Computed values

near-interface H interstitial in SiO₂/Si(111) (5.3 Å into the amorphous SiO2 from interface 2, bonded to 1 O at charge +1, bonded to 1 Si at charge -1) was studied in HISS (remark: one site in one model; the same calculation in HSE06 missed its lab check), where its transition level above valence band of Si (+1/-1) equals 1.40 eV.